Simulation summary

We ran DFT (r2SCAN) on Cs2Rb2RhO4 in No. 12 and found that its average Cs Bader charge is 0.81 e, its average Rb Bader charge is 0.83 e, its average Rh Bader charge is 1.26 e and its average O Bader charge is -1.13 e.